At the WC level, Ti4CuZn [P4/mmm, #123] shows a calculated E_gap of 0.00 eV.
At the r2SCAN+D3(BJ)+SOC level, SnSTe [I212121, #24] shows a calculated E_gap of 1.13 eV.
At the TM level, TaV2SiC4 [P3m1, #156] (-1% biaxial strain in the (10-10) plane) shows a calculated E_gap of 0.00 eV.
At the DD-r2SCANH level, ordered Al0.5Ga0.5Se2 [P1, #1] shows a calculated E_gap of 2.06 eV.
According to DD-r2SCANH, SrN3Br [P21/m] has a calculated E_gap of 6.62 eV.
At the HSE06 hybrid DFT level, perovskite yttrium scandate shows a calculated E_gap of 6.34 eV. When YScO3 (amorphous) is measured, the band gap is 6.0 eV (film).
At the HSE06 hybrid DFT level, ordered Ga0.4Al0.6As [Cm, #8] shows a calculated E_gap of 2.08 eV.
At the r2SCAN meta-GGA level, Ge5C [P21, #4] (+4.5% uniaxial strain along [010], other dimensions held) shows a calculated E_gap of 0.00 eV.
At the WC level, Li4SSe [P4/mmm] shows a calculated E_gap of 2.80 eV.
According to PBE0, AlBAs2 [R3m, #160] (at 5 GPa) has a calculated E_gap of 1.82 eV.
At the vdW-DF-cx level, As2SSe2 [R-3m] (+3% biaxial strain in the (0001) plane) shows a calculated E_gap of 0.00 eV. As measured, unstrained As2SSe2 (amorphous) has an optical gap of 1.94 eV.
At the PBEsol+SOC level, LaMn2Si2 [I4/mmm, #139] shows a calculated E_gap of 0.00 eV.